First-principles data

gaseous BMe2(CH2tBu), name: dimethyl(neopentyl)borane; r²SCAN-D4//ωB97X-D3(BJ); adiabatic ionization energy (AIE) 8.68 eV